Computed values

Task: estimate the HSE06@PBE result for the (11-20) surface of InAlPAs (R3m) (12.2 Å film).
Answer: ionization energy 5.49 eV

Q: What does PBE+D3(BJ) give for a sheet of MoSSe (P63mc) (1 layer) (remark: doubtful)?
A: The ionization energy is 5.97 eV.

Task: estimate the PBEsol result for the thortveitite-type In$_2$Ge$_2$O$_7$(110) surface (C2/m) (5.2-Å-thick slab).
Answer: ionization energy 7.47 eV

Task: estimate the r2SCAN result for the monoclinic HfO$_2$(001) surface (P2$_1$/c) (10.4-Å-thick slab) (remark: doubtful: the cells may differ in a second way, such as a distortion that only some of them made, so their differences needn't come from the stated change).
Answer: ionization energy 7.40 eV

Q: What does PBEsol give for the hexagonal-diamond Ge(10$\bar{1}$0) surface (slab thickness 10.4 Å, H-passivated)?
A: The ionization energy is 4.27 eV.

Task: estimate the LDA result for the InGa$_2$As$_3$(100) surface (Imm2) (8.1-Å-thick slab).
Answer: ionization energy 5.12 eV

Task: estimate the HSEsol result for the AlCu$_2$InO$_4$(11$\bar{2}$0) surface (P$\bar{3}$m1) (4.7-Å-thick slab).
Answer: ionization energy 5.31 eV

Task: estimate the PBE result for V substituting for Cr in a sheet of GeCrTe3 (25% V).
Answer: ionization energy 4.95 eV

Q: What does PBE give for the LaCu$_2$InO$_4$(010) surface (C2/m) (3.6-Å-thick slab)?
A: The ionization energy is 4.92 eV.

Q: What does HSE06@PBE give for an isolated sheet of 3R-MoTe$_2$ (R3m) (1 monolayer)?
A: The ionization energy is 4.96 eV.
In experiments on MoTe2 (P63/mmc), the ionisation energy is 4.9 eV ((0001) face, photoemission).

Q: What does r2SCAN give for the SrCaTi$_2$O$_6$(100) surface (I$\bar{4}$2m) (10.9-Å-thick slab)?
A: The ionization energy is 6.52 eV.

Q: What does PBE0@PBE give for the (001) surface of HfOS (P213) (11.3 Å film)?
A: The ionization energy is 6.08 eV.

Q: What does r2SCAN give for the InB$_3$P$_2$Sb$_2$(11$\bar{2}$0) surface (R3m) (7.4-Å-thick slab)?
A: The ionization energy is 5.11 eV.

Task: estimate the HSE06 result for the ordered AlP$_{0.5}$Sb$_{0.5}$(11$\bar{2}$0) surface (R3m) (6.2-Å-thick slab).
Answer: ionization energy 5.49 eV

Q: What does LDA give for a (11$\bar{2}$0)-oriented film of KBiS$_2$ (t ≈ 10 Å, outermost K atoms replaced with Ag)?
A: The ionization energy is 5.54 eV.

Task: estimate the PBEsol result for the HfWN$_2$O$_2$(010) surface (Pc) (5.0-Å-thick slab).
Answer: ionization energy 7.41 eV